Simulation summary

vdW-DF2 predicts that a neutral Fe interstitial in PrFe4As12 (space group Im-3) (34-atom cell) (remark: doubtful) has a net spin magnetic moment per cell of 0.614 μB and a highest spin moment of any atom of 2.081 μB.
PET-MAD-S 1.6 (machine-learned potential) gives a neutral F interstitial in Rb2TcF6 (space group P-3m1) (27-atom cell, from the pure elements) an E_form of -1.93 eV.
PBEsol gives a (001) slab of NaCl-type GdBi (12.6-Å-thick slab) a calculated electronic band gap of 0.00 eV.
LDA predicts that a neutral missing Ga atom (site 1 of 3) in Y2ZnGa3 (space group P3m1, No. 156) (vs. pure elements, 24 atoms/cell) (remark: doubtful: it includes the strain energy of another functional's geometry) has an E_form of 1.77 eV.